Simulation summary

PET-OMat-S (machine-learned potential) run on NiCuAl₂ intermetallic (Imm2, orthorhombic), (001)-plane biaxial strain: +1% finished: E_strain = 2.061 meV atom⁻¹, average in-plane normal stress (+ tensile, − compressive) = 2.430 GPa
vdW-DF2 run on Ba2BiSbO6 (R-3), +1% biaxial strain in the (0001) plane, other dimensions held finished: E_strain = 2.350 meV atom⁻¹, average in-plane normal stress (+ tensile, − compressive) = 2.404 GPa
SevenNet-0+D3(BJ) (machine-learned potential) run on Bi8Te3 (R-3m), -1% uniaxial strain along [0001] finished: E_strain = 0.154 meV atom⁻¹, applied uniaxial stress (σ > 0 for tension) = -0.160 GPa
DFT (r2SCAN) run on Ta₂Co intermetallic (I4/mcm, tetragonal), +1.5% strain applied along the [110] axis finished: E_strain = 1.920 meV atom⁻¹, applied uniaxial stress (σ > 0 for tension) = 2.593 GPa
SevenNet-l3i5 (machine-learned potential) run on yttrium zirconate pyrochlore, uniaxially strained by +3.6% along [001], zero transverse strain finished: E_strain = 15.79 meV atom⁻¹, applied uniaxial stress (σ > 0 for tension) = 10.22 GPa
MACE-MPA-0 (machine-learned potential) run on Ti₂FeIr₂CuGa₂ (P-4m2, tetragonal), (001)-plane biaxial strain: -1% finished: E_strain = 1.458 meV atom⁻¹, average in-plane normal stress (+ tensile, − compressive) = -1.599 GPa
PET-OMat-S (machine-learned potential) run on TaCr₈ intermetallic (I4/mmm, tetragonal), [100], [001] shear strain component = +3.38% finished: E_strain = 3.928 meV atom⁻¹, τ = 3.001 GPa
SevenNet-0 (machine-learned potential) run on PtZn₇ intermetallic (Fm-3m, cubic), (110)-plane biaxial strain: +1.5% finished: E_strain = 0.267 meV atom⁻¹, average in-plane normal stress (+ tensile, − compressive) = 0.301 GPa